Q: What does r2SCAN give for Sn-segregated Ru(0001)/TaN(0001) coincidence interface, with TaN in the WC prototype and Ta-terminated (most favorable segregation site, 1 solute per 1.01 nm², supercell with 16:13 surface cells, rotation angle 13.9°, in-plane strains in TaN of 2.2% and 2.2%) (remark: an idealized interface, with no sites tried inside the TaN)?
A: The shortest Sn-Ru distance from the solute is 2.65 Å, the shortest Sn-Ta distance from the solute is 2.74 Å, the Bader charge of the Sn solute is 0.28 e and the Voronoi volume of the Sn solute is 15.6 Å³.